DFT results

At the r2SCAN level, Fe6Co6PtNi (P4mm) (+0.5% biaxial strain in the (100) plane) shows an electronic density of states near the Fermi level (within about 0.4 eV) of 0.546 states/eV per atom, a spin polarisation in the vicinity of the Fermi level of -51.50 % and a maximum site-projected spin moment of 3.124 μB. According to r²SCAN+rVV10, Ta4Nb3C7 (R3m) (+2% biaxial strain in the (0001) plane) has an electronic density of states near the Fermi level (within about 0.4 eV) of 0.327 states/eV per atom, a total energy per atom referenced to zero strain of 17.12 meV per atom and an average in-plane stress (tensile positive) of 11.97 GPa. At the SevenNet-0 (machine-learned potential) level, Fe₃Mn (#187) shows an energy per atom referenced to the Cmmm structure of -96.50 meV per atom. At the PBEsol level, lutetium niobate (#115) (remark: doubtful) shows an electron band mass of 0.58 mₑ. At the Stillinger-Weber (force field) level, Cd₃HgS₂Se₂ (#156) ((0001)-plane biaxial strain: -1%) shows a volume per atom of 26 A^3/atom. At the PBEsol level, AgLiNi₃O₈Sb (#160) shows a formation enthalpy of -1.1 eV atom⁻¹. According to HSE06@PBE, Ge₂HfO₈Zr (#82) ((001)-plane biaxial strain: -1.5%) has a calculated electronic band gap of 6.0 eV. According to PBE, ZrNb5CN5 (P3m1) (remark: doubtful: it includes the strain energy of another functional's geometry) has a formation enthalpy of -1.3 eV atom⁻¹. According to PBEsol, AlTaO4 (Cmmm) has a formation enthalpy of -3.0 eV atom⁻¹. At the vdW-DF level, ZrSeTe (P-6m2) shows a volume per atom of 32 A^3/atom. At the PBE+U level, BaO₄ScV (#63) shows a total magnetic moment per atom of 0.0 μ_B/atom. At the PBEsol level, Ca (I4/mmm) shows an electronic density of states near the Fermi level (within about 0.2 eV) of 1.417 states/eV per atom and a mean Fermi velocity ⟨vF⟩ of 3.046 10⁵ m/s. At the mBJ level, Pb₄SnTe₅ (#12) (remark: doubtful) shows an electron band mass of 0.16 mₑ. According to PBEsol, PbZnTe2 (P-4m2) has a frequency of the lowest Γ-point optical mode (negative values denote imaginary frequencies) of 30.19 cm⁻¹. At the PET-OMat-S (machine-learned potential) level, Ag₂CuSn (#156) shows a frequency of the lowest Γ-point optical mode (negative values denote imaginary frequencies) of 44.80 cm⁻¹. According to PBE, Co₃Fe₂Pt₃ (#65) (P = 20 GPa) has a unit-cell parameter a of 7.366 Å, a unit-cell parameter b of 7.387 Å, a lattice parameter c of 3.574 Å, a calculated density of 14.92 g/cm3, a mean nearest-neighbour (NN) spacing of 2.510 Å and a mean bond length between the Co site and its 12 nearest neighbours of 2.566 Å.